Crystal, Space group, System, Method, Remark, Drop in κ_lat at T = 300 K [%], Defect-induced thermal resistivity at 300 K [m K/kW]
diamond-cubic Ge, Fd-3m, "S on Ge's site, charge +1, 1 unpaired electron, no free-carrier scattering, 1e20 defects/cm³", r2SCAN + T-matrix and Boltzmann transport, this method missed its lab check on dopants that give free carriers; leaves out scattering by the defect's spin or reorientation; sensitive to a small gap between the defect's levels, 48, 15
monoclinic Ga2O3, -, "iron interstitial (Fe(i)), defect conc. 1E20/cm3, q = +1, 3 unpaired e⁻, directional avg., excl. free-carrier scattering", PBEsol (partly with r2SCAN force constants) + T-matrix and Boltzmann transport, "the same calculation in r2SCAN missed its lab check on dopants that give free carriers; the defect's scattering is probably a little low; leaves out scattering by the defect's spin or reorientation; probably a little high, from the phonon mesh; rough, as an atom is too loosely held to be harmonic", 25, 19